With HSE06, we obtain for FeNiP2S6 (C2) a largest single-site spin moment (m_max) of 3.515 Bohr magnetons.